K2SiAs2 (space group Ibam) was studied in r2SCAN+rVV10, where its electron effective mass along c equals 0.54 m₀, its me* along a equals 0.83 m₀ and its effective electron mass in the b direction equals 1.8 m₀.
Within r2SCAN+U, RbFe(SeO4)2 (space group P321) is found to have an electron effective mass in the ab plane of 28 m₀.
Within r2SCAN+U, Sr3Cr2O8 (space group P-1) is found to have an electron effective mass at 10° from [01−1] of 3.3 m₀ and an effective electron mass at 10° to the a direction of 11 m₀.
BaZnP14 (space group Pnma) was studied in DFT (r2SCAN), where its effective electron mass in the b direction equals 0.53 m₀, its electron effective mass along c equals 0.77 m₀ and its me* along a equals 5.6 m₀.
Cs2AuHCl6 (space group I4/mmm) was studied in r2SCAN+rVV10, where its electron effective mass in the ab plane equals 1.2 m₀.
Within DFT (r2SCAN), Ca7CoN6 (space group Pbcn) is found to have an effective electron mass in the b direction of 2.8 m₀ and an electron effective mass along c of 4.7 m₀.
La3O4Br (space group Cmcm) was studied in DFT (r2SCAN), where its me* along a equals 0.49 m₀, its electron effective mass along c equals 0.81 m₀ and its effective electron mass in the b direction equals 1.0 m₀.
Within r2SCAN+U, Ni5O8 (space group R-3m) is found to have an electron effective mass in the ab plane of 1.1 m₀ and an electron effective mass along c of 1.4 m₀.